When a (100) slab of calcium manganese fluoride (CaMnF6) (space group C2/m, #12) (11.7 Å slab) is calculated with HSE06, the surface formation energy is 0.3 J/m2.
When a (11-20) slab of barium thallium arsenide (BaTlAs) (space group P3m1, #156) (11.5 Å slab) is calculated with HSE06 (remark: doubtful: it includes the strain energy of another functional's geometry), the surface formation energy is 0.4 J/m2.